formula, symmetry, case, functional, remark, result
low-cristobalite SiO2(101) with surface fluorine at an areal density of 4.9 nm⁻², -, surface Si atom (bonded to F and 3 O; 1.9 Å below the surface's top heavy atom; one of 4 alike), r²SCAN on r²SCAN+rVV10 geometries, -, "Bader charge of Si (ground state) 3.24 e; Bader charge of Si (with the core hole, counting its charge) 3.55 e"
amorphous Ga-Zn mixed oxide with a molar Ga-to-Zn ratio of 1:5, -, "O atom (neighbours Ga at 1.81 Å (which has 4 O), Zn at 1.90 Å (4 O), Zn at 1.95 Å (3 O); 2.83 Å from the defect) at an O vacancy (charge +1; the missing O was bonded to 1 Ga and 3 Zn; nearest metals Zn at 1.4 Å, Zn at 2.1 Å, Zn at 2.2 Å, Ga at 2.3 Å and Zn at 3.4 Å)", r²SCAN, a learned potential made the glass; this form is never the stable one in HSE06, net s spin on the atom (in its PAW sphere) 0.004 electrons; net p spin on the atom (in its PAW sphere) 0.042 electrons
clean W(110) surface, -, "Si2Cl6 adsorbed on a full inhibitor layer of aniline (bound by aniline → C6H6N* + ½ H2; 2.0 per nm²), cell footprint 1.48 nm²", r²SCAN+rVV10, -, shortest distance from the molecule's Cl to the surface's W 2.49 Å; shortest distance from the molecule's Si to the surface's W 2.52 Å; height of the precursor's Si above the undisturbed layer's top heavy atom 0.0 Å; net Bader charge of the adsorbed molecule -1.36 e
amorphous In-Ga-Zn oxide (In:Ga:Zn = 1:1:2), -, "O atom (neighbours Zn at 1.94 Å (which has 4 O), Ga at 1.98 Å (4 O), In at 2.24 Å (5 O), In at 2.32 Å (6 O); 2.32 Å from the defect) at an O vacancy (charge +2; the missing O was bonded to 2 Ga and 1 Zn; nearest metals Ga at 2.1 Å, Zn at 2.4 Å, Zn at 3.1 Å, Ga at 3.2 Å and Zn at 3.5 Å)", HSE06 on r²SCAN geometries, "such values missed their lab check; a learned potential made the glass; the sign means little, as η is near 1", quadrupole coupling C_Q of ¹⁷O 2.72 MHz; field-gradient asymmetry η 0.89
"amorphous multicomponent oxide with In, Ga and Zn cations in a mole ratio of 4:2:3", -, "In atom (bonded to 6 O at 2.09 to 2.40 Å), sample 5, generated by quenching, no defect introduced", r²SCAN with semicore states, "such values missed their lab check, which had only other elements; a learned potential made the glass", quadrupole coupling C_Q of ¹¹⁵In 203 MHz
"amorphous multicomponent oxide with In, Ga and Zn cations in a mole ratio of 1:3:2", -, "O atom (neighbours Ga at 1.84 Å (which has 4 O), Ga at 1.86 Å (5 O), Zn at 1.91 Å (5 O)), quenched sample no. 3, free of defects, convolved with a 1 eV broadening function, energies calibrated on the observed peak of ZnO", LAK with a full core hole on r²SCAN geometries, such values missed their lab check; a learned potential made the glass, onset of the O K-edge absorption (where the cross-section reaches 0.25 Mb) 532.05 eV; centroid of the O K-edge absorption (over 528 to 548 eV) 538.91 eV; peak energy of the O K-edge absorption (1st of 3 peaks) 535.3 eV; peak energy of the O K-edge absorption (2nd of 3 peaks) 539.8 eV; peak energy of the O K-edge absorption (3rd of 3 peaks) 545.9 eV
"fluorinated wurtzite ZnO(10-10), with 11.9 F per nm²", -, "reaction Zn(C2H5)* + F* + C2H6(g) → Zn(C2H5)2* + HF(g) at a top Zn atom (originally bonded to 4 F and 1 O), 1.34 nm² cell", rev-vdW-DF2//r²SCAN+rVV10, "not checked against measurements; a state may be metastable; the surface is metastable, as it has a lower form", reaction energy of the ligand's uptake 1.55 eV
an isolated pair of neutral Hf and Os atoms, -, "lowest electronic state found, head-on collision, by centre-of-mass energy", scalar-relativistic r²SCAN, "not checked against measurements; lacks spin-orbit coupling, which matters here", distance of closest approach (at 1 eV) 1.674 Å; distance of closest approach (at 3 eV) 1.636 Å; distance of closest approach (at 10 eV) 1.540 Å; distance of closest approach (at 30 eV) 1.393 Å; distance of closest approach (at 100 eV) 1.184 Å
wurtzite AlN with Ca on 25% of the cation sites and Ge on 25% of the cation sites, -, "stress-free, one quasi-random Al24Ca12Ge12N48 cell", r²SCAN+rVV10, -, density 3.829 g/cm³; effective polar phonon frequency (perpendicular to c) 516 cm-1; effective polar phonon frequency (along c) 487 cm-1
"NH2NH* on Br-precovered Mo(110), 6.2 Br nm⁻²", -, 1.12 nm² of surface per periodic cell, r²SCAN+rVV10//rev-vdW-DF2, the same calculation in rev-vdW-DF2 missed its lab check on clean surfaces, formation energy (against NH3(g) and H2(g)) 0.09 eV; change in adsorption energy from the clean surface (positive if weaker) 0.44 eV
Ir(111) with 1.0×10¹⁴ Br/cm² on its terrace, -, "etch step *IrBr + *Br → IrBr2(g) (the Ir is an adatom, and takes Br from the terrace), simulation cell with a 1.02 nm² cross-section parallel to the surface", transition-state theory on r²SCAN+rVV10, not checked against measurements; the products lie above the transition state; the saddle may be that of another motion, log10 of the rate constant of crossing the barrier in s⁻¹ (25 °C) 7.1; log10 of the rate constant of crossing the barrier in s⁻¹ (250 °C) 9.4; log10 of the rate constant of crossing the barrier in s⁻¹ (600 °C) 10.6
gas-phase ion-pair formation e⁻ + ReO2(OMe) → ReO2⁻ + OCH3⁺ (rearranged) + e⁻, -, -, PBE0-D3(BJ)//ωB97X-D3(BJ), not checked against measurements, thermochemical threshold energy at 0 K 9.63 eV
3C-SiC, F-43m, "Gd on Si's site, charge -1, no free-carrier scattering", PBEsol (partly with r²SCAN force constants) + T-matrix and Boltzmann transport, "the same calculation in r2SCAN missed its lab check on dopants that give free carriers; the defect's scattering is probably a little low; from a small supercell, whose images affect the defect strongly", threshold defect concentration (lowering the lattice thermal conductivity at 300 K by 10%) 1.9e+18 cm⁻³; threshold defect concentration (lowering the lattice thermal conductivity at 300 K by 50%) 3.7e+19 cm⁻³
gas-phase electron-impact dissociative ionization SiCl2(C2H4) + e⁻ → C2H4⁺ + SiCl2 + 2e⁻, -, -, ωB97M-V//ωB97X-D3(BJ), not checked against measurements, thermochemical threshold energy at 0 K 11.12 eV
isolated slab with 8 metal-atom layers built from bulk P21/c ZrO2 in the (110) orientation, -, H2O uptake: 5 per 39 Å² per face, r²SCAN+rVV10, not checked against measurements; some molecules are loosely bound and turn easily; sensitive to the arrangement of H, "magnitude of the difference between its faces' vacuum levels 0.00 eV; change in ionisation energy from the bare film (from the bulk band edge, mean of both faces) 0.68 eV"
amorphous In-Ga-Zn oxide (In:Ga:Zn = 5:1:3), -, "O atom (neighbours In at 2.11 Å (which has 5 O), In at 2.15 Å (6 O), In at 2.31 Å (6 O)), defect-free, quenched sample 1, 1 eV broadening, energy scale calibrated to ZnO's measured peak", r²SCAN with half a core hole, such values missed their lab check; a learned potential made the glass, onset of the O K-edge absorption (where the cross-section reaches 0.25 Mb) 531.15 eV; centroid of the O K-edge absorption (over 528 to 548 eV) 537.92 eV; peak energy of the O K-edge absorption (1st of 2 peaks) 533.4 eV; peak energy of the O K-edge absorption (2nd of 2 peaks) 536.1 eV
"InGaZnO4 (amorphous, low density, 5.24 g/cm³)", -, "Ga atom (neighbours O at 1.83, 1.88 and 1.91 Å; H at 1.58 Å; nearest metal Zn at 2.70 Å; 1.55 Å from the defect) at an O vacancy holding one H (charge +1; as H on metal; the missing O was bonded to 1 In, 1 Ga and 1 Zn; nearest metals Ga at 1.5 Å, Zn at 2.4 Å, In at 3.3 Å, Zn at 3.4 Å and Zn at 3.4 Å)", r²SCAN, "such values missed their lab check; a learned potential made the glass; the sign means little, as η is near 1", quadrupole coupling C_Q of ⁷¹Ga 21.2 MHz; field-gradient asymmetry η 0.96
wurtzite AlN, P63mc, "Li on Al's site next to interstitial H, in its lowest form at each charge", HSE, not checked against measurements, change in formation energy at a hydrostatic volume change of -1.5% (charge 0) 115 meV; change in formation energy at a hydrostatic volume change of +1.5% (charge 0) -120 meV; change in formation energy at -2% biaxial strain in the (001) plane (charge 0) 173 meV; change in formation energy at +2% biaxial strain in the (001) plane (charge 0) -232 meV; change in formation energy at -1% strain under uniaxial stress along [100] in the most favourable orientation (charge 0) 19 meV; change in formation energy at +1% strain under uniaxial stress along [100] in the most favourable orientation (charge 0) -60 meV
B1-phase GaN with Lu occupying 50% of cation sites, -, "zero stress, one Ga24Lu24N48 special quasirandom structure (SQS)", GGA-PBEsol, the same calculation in HSE06 missed its lab check, calculated band gap (counting any defect levels) 1.23 eV
an isolated pair of neutral K and Ti atoms, -, "lowest electronic state found, head-on collision, by centre-of-mass energy", scalar-relativistic PBE0, not checked against measurements, distance of closest approach (at 1000 eV) 0.4788 Å; distance of closest approach (at 3000 eV) 0.3156 Å
5-atom Ag cluster on clean beta-phase Si3N4(0001), -, "lowest-energy isomer identified, without surface reaction", GGA-PBEsol, "the same calculation in r2SCAN+rVV10 missed its lab check; the surface is metastable, as it has a lower form; the flat form isn't level", binding energy per atom against isolated adatoms (positive if bound) 0.28 eV; energy to detach one atom as an isolated adatom 0.54 eV; energy per atom relative to the bulk metal 0.38 eV; binding energy per atom against free atoms (positive if bound) 2.71 eV; energy to split into adsorbed clusters of 3 and 2 atoms 0.63 eV
two-atom system of uncharged O and Cl in free space, -, "lowest electronic state found, positive when Cl carries the partial positive charge", scalar-relativistic r²SCAN, -, dipole moment (0.1 Å apart) 3.23 D; dipole moment (0.125 Å apart) 2.85 D; dipole moment (0.15 Å apart) 2.43 D; dipole moment (0.2 Å apart) 1.79 D; dipole moment (0.25 Å apart) 1.46 D; dipole moment (0.3 Å apart) 1.30 D
(110)/(110) interface of body-centered cubic tungsten and CsCl-type RhAl, -, "bottom-up sequence, lattice matching 11:6 (surface cells), largest strain 0.9%, in-plane rotation of close-packed rows 9° per successive crystal", r²SCAN, an idealized interface, net Bader charge per area of the lower W -0.9 e/nm²; net Bader charge per area of the upper RhAl 0.9 e/nm²
bare silicon (001) surface with a 2×1 reconstruction, -, "band of the antisymmetric Si-H stretch of SiH2 bonded to Ge and Si (one mode per cell) at the reacting site after the step Si2H6(g) → Si2H5* + H* (at neighbouring atoms of two dimers in one row (bare Si and bare Ge)), cell covering 2.4 square nanometres", rev-vdW-DF2, the product may have lower forms, harmonic wavenumber 2138 cm-1
reaction Mo(PF3)6(gas) + 2/3 Si3H8(gas) ⟶ MoSi2(solid) + 6 PF3(gas) + 8/3 H2(gas), -, -, ωB97M-V with measured sublimation enthalpies and rev-vdW-DF2's formation energy of the solid, this method missed its lab check, reaction enthalpy at 298 K 0.30 eV
m-HfO2, -, "point defect As_Hf, total spin moment of 1 μB in the -2 charge state and 0 μB in the -3 charge state", HISS, one charge is never the lowest (negative U); the same atoms are lower as another defect, mass-weighted displacement ΔQ between the charge states (-2/-3) 3.74 amu^½ Å; largest displacement of an atom between the charge states (-2/-3) 0.24 Å
InP, -, point defect Ru_In, r²SCAN+rVV10 with HSE06 band edges, a charge may not be stable, lowest stable charge -1 e
gaseous GaMe(PH3)⁺, -, "doublet, cation of: methyl(phosphine)gallium", ωB97X-D3(BJ), -, Hirshfeld charge on the Ga atom 0.54 e; Hirshfeld charge on the methyl ligand 0.01 e; Hirshfeld charge on the phosphine ligand 0.45 e; Hirshfeld spin population on the Ga atom 0.66; Hirshfeld spin population on the methyl ligand 0.21; Hirshfeld spin population on the phosphine ligand 0.13
YAlO3 (perovskite), -, "orthorhombic Pnma, pseudocubic axes a ≤ b ≤ c, single domain at 0 K, cell clamped at its zero-stress geometry", r²SCAN+rVV10 with its own Born charges and ε∞, -, static permittivity along a 15.9; static permittivity along b 16.4; static permittivity along c 16.4
F_O in amorphous In-Ga-Zn-O (In:Ga:Zn = 5:1:6), -, "O site with d(O–Zn) = 1.99, 2.12 Å and d(O–In) = 2.05, 2.31 Å in the defect-free cell, εF at CBM, μ = ½E(F2) and ½E(O2)", HSE06 (relaxed in HSE06), a learned potential made the glass; not checked against measurements; one site in one model, formation energy (charge +1) -1.38 eV
the aqueous cleavage of the Si-O bond of Si(OH)2F-OSi(OH)3 (a cluster model of SiO2) by water (helped by H2PO4⁻), -, "3 further explicit waters, etchant at 1 mol/L, associative path", LC-ωPBE-D3(BJ)/SMD//B3LYP-D4, this method missed its lab check; the change with temperature is unreliable, "log10 of the Eyring rate per bond in s⁻¹ (80 °C, 1 mol/L of etchant) 3.8; log10 of the Eyring rate per bond in s⁻¹ (160 °C, 1 mol/L of etchant) 4.0"
polar orthorhombic (Pca21) Hf0.5Zr0.5O2 with C on 3.12% of the cation sites, -, "zero stress, one Zr16Hf15CO64 special quasirandom structure (SQS)", GGA-PBEsol, not checked against measurements, lattice constant a 5.242 Å; lattice constant b 5.041 Å; lattice constant c 5.060 Å